PBEsol, with HSE06's band energies gives AgLuTe2 [No. 156] (carriers: holes) a full-matrix-element hole mobility along the axis where it is largest of 210 cm²/(V s), a hole mobility perpendicular to the c axis in a tetragonal, trigonal or hexagonal crystal of 210 cm²/(V s), a μh along c (tetragonal, trigonal or hexagonal) of 120 cm²/(V s), a product of the hole mobility and the 3/2 power of the relative DOS effective mass of 29 cm²/(V s), a momentum scattering time of holes of 29 fs and a thermopower magnitude at a hole density of 10¹⁸ cm⁻³ from the same model of 320 uV/K.